Computed values

We ran harmonic transition-state theory on rev-vdW-DF2 on the decomposition step of surface-bound cyclic C(CHCH2)CHCHCHCH to cyclic C(CHCH)CHCHCHCH plus adsorbed H on Mo(110) (remark: this method missed its lab check on barriers) and found that its log10 of the forward rate constant in s⁻¹ (200 °C) is 6.7, its log10 of the forward rate constant in s⁻¹ (300 °C) is 7.8, its log10 of the forward rate constant in s⁻¹ (400 °C) is 8.6 and its log10 of the backward rate constant in s⁻¹ (300 °C, per site at unit coverages) is 3.2. We ran HISS on an O vacancy with added F near the interface of Al2O3 on As-terminated In0.5Ga0.5As(001) (1.0 Å into the amorphous Al2O3 from interface 1, the upper As-terminated (001) face of In0.5Ga0.5As against Al2O3) (remark: one site in one model; shallow levels aren't counted) and found that its stable charge across the gap of In0.5Ga0.5As is 1 e. We ran transition-state theory on rev-vdW-DF2//r2SCAN+rVV10 on isopropoxodimethylaluminium adsorbed on bare Ru(0001) slab (1.01 nm² supercell, gas pressure 10 Pa) (remark: this method missed its lab check on desorption) and found that its log10 of the equilibrium fractional coverage by the intact molecule, ignoring reactions (250 °C) is 0.0. When the aqueous cleavage of the Si-O bond of SiF3-OSO2OH (a cluster model of SiO2 in sulfuric acid) by HF2⁻ (3 added explicit waters, c(etchant) = 1 mol/L, along the associative path) is calculated with r2SCAN-D4/SMD//B3LYP-D4 (remark: this method missed its lab check; the change with temperature is unreliable), the log10 of the Eyring rate per bond in s⁻¹ (80 °C, 1 mol/L of etchant) is 9.9. When a Ta atom (bonded to 6 O at 1.90 to 2.15 Å and 1 N at 2.81 Å; 2.7 Å into the amorphous Ta2O5 from the electrode's outer plane) in a stack of amorphous Ta2O5 sandwiched between TiN(001) electrodes with 5.2 additional O atoms/nm² is calculated with r2SCAN ΔSCF (remark: atoms' shifts narrowly missed their lab check; one small model of the interface; the oxide's binding energies are probably too high), the difference of the Ta 4f binding energy from that of gaseous TaF5 (the solid's counted from the Fermi level, and the gas's from the vacuum level) is -10.15 eV. When the reaction OH(surface) + HCl(g) → Cl(surface) + H2O(g) on AlN(10-10), with one OH on each top Al and one H on each top N, after replacing 6.5 OH per nm² by Cl (0.93 nm² surface cell) is calculated with rev-vdW-DF2//r2SCAN+rVV10 (remark: not checked against measurements; the starting surface has a lower form), the mean reaction energy (from zero up to this coverage) is -0.02 eV and the mean reaction energy (from 4.3 per nm² up to this coverage) is 0.11 eV. We ran HSE06 on r2SCAN geometries on a Ga atom (neighbours O at 1.79, 1.83 and 1.88 Å; nearest metal Zn at 2.91 Å; 1.81 Å from the defect) at an O vacancy (charge +1; the missing O was bonded to 1 In, 1 Ga and 1 Zn; nearest metals Ga at 1.8 Å, In at 2.1 Å, Zn at 2.7 Å, Zn at 3.0 Å and Ga at 3.4 Å) in amorphous InGaZnO4 (remark: a learned potential made the glass; this form is never the stable one in HSE06) and found that its net s spin on the atom (in its PAW sphere) is 0.043 electrons, its net p spin on the atom (in its PAW sphere) is 0.061 electrons and its net d spin on the atom (in its PAW sphere) is 0.016 electrons. We ran RPBE//r2SCAN+rVV10 on the reaction N-H* + Zr(NEtMe)4 → N-Zr(NEtMe)3* + HNEtMe (first ligand exchange) on β-Si3N4(0001) terminated with 6.0 NH2 and 6.0 NH groups per nm² (1.50 nm² surface cell) (remark: not checked against measurements) and found that its adsorption energy before reaction (negative if bound) is 1.28 eV, its reaction energy (from the separated reactants to the separated products) is 0.56 eV, its reaction energy (from the separated reactants to the separated products, at the best site found) is 0.78 eV and its reaction energy (from the separated reactants to the adsorbed products, before desorption) is 2.08 eV. When HF on hydroxylated m-HfO2 (-111) with 2.3 on-top OH, 2.3 bridging OH and 2.3 co-adsorbed H2O molecules per nm² (associative (non-dissociative) adsorption at 0.76 nm⁻²) is calculated with r2SCAN+rVV10 (remark: at best metastable, as a reacted form is lower in r2SCAN+rVV10), the net Bader charge on the adsorbate is -0.06 e and the vacuum level shift on adsorption is 0.36 eV. When F on O's site in HfSiO4 (I41/amd) (charge 0, spin 1/2, about Cs symmetry, nucleus: Si with 4 O at 1.64 to 1.66 Å and 1 Si at 2.66 Å, 2.66 Å from the atom with the most spin) is calculated with HSE06 hybrid DFT (remark: this charge is never the stable one; the isotropic part lacks core polarization), the isotropic ²⁹Si hyperfine coupling a is 0.15 MHz and the axial ²⁹Si hyperfine coupling b (A∥ = a + 2b) is -7.31 MHz. When the gas-phase dissociative ionization e⁻ + RuCl2(CO)2 → RuCl2(CO) + CO⁺ + 2 e⁻ is calculated with PBE0-D3(BJ)//ωB97X-D3(BJ) (remark: not checked against measurements), the thermochemical threshold energy at 0 K is 15.66 eV. When a Zn atom (with a share of the trapped electrons; neighbours O at 1.91, 1.92, 1.97 and 2.17 Å; nearest metal Zn at 2.74 Å; 2.82 Å from the defect) at an O vacancy (charge 0; the missing O was bonded to 4 Zn; nearest metals Zn at 1.5 Å, Zn at 1.8 Å, Zn at 1.9 Å, Zn at 2.8 Å and Zn at 3.3 Å) in In-Ga-Zn oxide (amorphous, 1:1:4 metal atomic ratio) is calculated with r2SCAN ΔSCF (remark: not checked against measurements; a learned potential made the glass), the core-level Zn 2p binding-energy shift (relative to its element's mean in the defect-free film) is 0.18 eV. When the gas-phase reaction LaCp3 + HF → LaCp2F + CpH is calculated with transition-state theory on r2SCAN-D4//PBE0-D3(BJ) (remark: not checked against measurements; the saddle lies below the separated products; the reactants first form a complex; the barrier from the reactants' complex may be much higher), the log10 of the rate per molecule in s⁻¹ under 100 Pa of the co-reactant (300 °C) is 6.8 and the log10 of the rate per molecule in s⁻¹ under 100 Pa of the co-reactant (400 °C) is 6.3. We ran rev-vdW-DF2 on Si/Ti-terminated Ti5Si3(0001) with an adlayer of Ti atoms (surface cell area 1.44 nm²) and found that its work function (0.7 per nm²) is 4.17 eV, its mean Bader charge per adsorbate (0.7 per nm²) is 0.87 e, its work function (2.8 per nm²) is 3.51 eV, its work function (4.2 per nm²) is 3.22 eV, its work function (15.3 per nm²) is 3.92 eV and its work function (16.0 per nm²) is 3.89 eV. When the etch step *Cu + *F → CuF(g) (the Cu is an adatom, and takes F from the terrace) on Cu(100) with a terrace F coverage of 1.0 nm⁻² (1.01 nm² surface cell) is calculated with rev-vdW-DF2//r2SCAN+rVV10 (remark: not checked against measurements; a higher saddle may lie on the way), the activation barrier is 0.22 eV, the reverse barrier (from the adsorbed products) is 0.16 eV and the overall barrier (largest rise from any state to a later one, desorption included) is 2.74 eV. We ran RPBE//rev-vdW-DF2 on the reaction CH2C* → CHC* + H* on Rh(111) (remark: not checked against measurements) and found that its reaction energy (each species adsorbed separately) is 0.49 eV. When I substituting for one Al atom at a depth of 4.9 Å in Al/Sc-terminated Al3Sc(111) is calculated with r2SCAN+rVV10 on rescaled rev-vdW-DF2 geometries (remark: the same calculation in rev-vdW-DF2 missed its lab check on pure metals), the substitution energy (I taken from gaseous HI minus ½ H2, Al returned to solid Al) is 2.30 eV. We ran HSE06-D3//r2SCAN+rVV10 on S adsorption on bare α-Al2O3(0001) (0.73/nm² coverage) (remark: not checked against measurements) and found that its adsorption energy (negative if bound) is -1.95 eV. We ran PBE0-D3(BJ)/SMD//B3LYP-D4 on the aqueous-phase reaction of two molecules of HF with the low-k SiCOH model cluster Si(OSiH3)3–CH3 that breaks the Si–C bond (associative route in 1 M pre-associated etchant with 3 extra explicit solvent waters) (remark: this method missed its lab check) and found that its Gibbs energy of the reactant complex relative to the separated reactants (25 °C) is 32.6 kJ/mol, its Gibbs energy of the first transition state relative to the separated reactants (Si-F forms and H transfer, 25 °C) is 90.9 kJ/mol, its Gibbs energy of the intermediate relative to the separated reactants (adduct, 25 °C) is 77.8 kJ/mol, its Gibbs energy of the second transition state relative to the separated reactants (Si-C breaks and 2 H transfers, 25 °C) is 179.3 kJ/mol and its Gibbs energy of the product complex relative to the separated reactants (25 °C) is -51.3 kJ/mol. When gaseous CH3CF=CH2 (name: 2-fluoropropene) is calculated with ωB97M-V//ωB97X-D3(BJ), the change in the cation's energy on relaxing from the neutral's geometry is -0.35 eV. We ran binary-encounter-Bethe (BEB) theory on Hartree-Fock orbitals with an ωB97M-V threshold on gaseous NHSiMe3 (name: trimethylsilylaminyl radical) (remark: not checked against measurements) and found that its total electron-impact ionization cross section at 70 eV is 13.6 Å², its total electron-impact ionization cross section at 100 eV is 13.2 Å², its total electron-impact ionization cross section at 200 eV is 10.4 Å², its total electron-impact ionization cross section at 500 eV is 6.07 Å² and its total electron-impact ionization cross section at 1000 eV is 3.66 Å². When an O atom (bonded to Mo) of intact adsorbed MoOCl4 on SiO2 (amorphous, 4.1 surface OH per nm²) (adsorption density 0.69 nm⁻²) is calculated with HSE06 ΔSCF on r2SCAN+rVV10 geometries (remark: its lab check passed, but had no case like this; one small patch, and a learned potential made the glass; the surface is metastable, as it has a lower form), the core-level O 1s binding energy (from the vacuum level of the adsorbate-free surface, calibrated to one measured line) is 538.14 eV and the core-level O 1s binding-energy shift (relative to the substrate's own line) is -0.03 eV. We ran r2SCAN meta-GGA on B on Ge's site next to interstitial H in zinc-blende SiGe (F-43m) (an ordered alloy, charge 0, C3v symmetry, local vibrational mode: the highest of 6, an asymmetric B-H-Si stretch) and found that its share of the mode's kinetic energy (on the defect's H) is 0.98 and its angle of the motion from a ⟨111⟩ direction (for the defect's H) is 0 degrees. When gaseous nPrNH2 (name: propylamine) is calculated with CCSD(T)//ωB97X-D3(BJ), the vertical ionization energy is 9.42 eV and the adiabatic ionization energy is 8.73 eV.